1. Al2As5Ga2In (I-4m2, #119), +3% uniaxial strain along [110], other dimensions held: HSE theoretical band gap 1.18 eV